DFT results

- Re₂CoSn₃ (Cmmm), on the lattice of Mn2CoSn3: HSE06 spin polarisation near the Fermi level 8.77 %, largest spin moment on one atom 2.170 μB
- Na₂TiCrTe₄ (P2/m): r2SCAN+rVV10 spin polarisation near the Fermi level 99.95 %, largest spin moment on one atom 3.430 μB
- CaRh2O6 (P-31m): MS1 spin polarisation near the Fermi level -99.65 %, largest spin moment on one atom 0.897 μB
- Ni₅Ag₃ (Cmmm), on the lattice of Pd5Ag3: WC spin polarisation near the Fermi level -76.59 %, largest spin moment on one atom 0.662 μB
- Co7Cu (Fm-3m): PBEsol spin polarisation near the Fermi level -73.57 %, shear modulus (Hill average) 110.0 GPa, Young's modulus (Hill average) 285.9 GPa, elastic constant C11 321.2 GPa, elastic constant C12 196.1 GPa, elastic constant C44 160.4 GPa
- Sc4HfTiIn6 (I4/mmm): r²SCAN spin polarisation near the Fermi level 17.02 %, largest spin moment on one atom 0.924 μB
- MnSe₂ (P6₃/mmc): BEEF-vdW (remark: not the ground state) spin polarisation near the Fermi level 61.45 %, largest spin moment on one atom 3.272 μB; vs experimental value: MnSe2 (pyrite, Pa-3): ordered moment 5 μB (for Mn)
- Mn₂CoSn (F-43m), +2% biaxial strain in the (111) plane: AM05 (remark: doubtful: the run may have ended in a false, metastable or unconverged electronic or spin state) spin polarisation near the Fermi level -58.39 %, largest spin moment on one atom 3.348 μB